Computed values

Within r2SCAN, cleavage through a sheet of Mo on Al sites in the (111) plane of Al (Fm-3m) (3.63 Mo per nm² or 1 per 4 primitive cells of the plane, neutral cell, cut between atomic planes 2.30 Å apart) is found to have a cohesive stress at a rigid separation of 0.25 Å of 12.9 GPa, a cohesive stress at a rigid separation of 0.45 Å of 16.2 GPa, a cohesive stress at a rigid separation of 0.51 Å of 16.4 GPa, a cohesive stress at a rigid separation of 0.65 Å of 15.8 GPa, a cohesive stress at a rigid separation of 0.9 Å of 12.8 GPa and a cohesive stress at a rigid separation of 1.4 Å of 7.40 GPa.
Within r2SCAN, cleavage along a (111) plane doped with Cr at Cu sites in Cu (Fm-3m, cubic) (4.52 Cr atoms/nm² (1 per 4 primitive surface cells), charge-neutral supercell, cleaved between atomic layers 2.06 Å apart) is found to have a cohesive stress at a rigid separation of 2.2 Å of 4.14 GPa.